{"compound": "Pt2 Sc1 Sn1", "space_group": "No. 139", "method": "PET-OMAD-S (machine-learned potential)", "energy of formation [eV/atom]": -0.90}
{"compound": "Ge1 S4 Sr2", "space_group": "No. 11", "method": "SevenNet-l3i5 (machine-learned potential)", "energy of formation [eV/atom]": -1.41}
{"compound": "Au1 Ba1", "space_group": "No. 166", "method": "BEEF-vdW", "energy of formation [eV/atom]": -0.65}
{"compound": "LaScAu2O6", "space_group": "P2/m", "method": "vdW-DF-C09", "remark": "doubtful: it includes the strain energy of another functional's geometry", "energy of formation [eV/atom]": -1.83}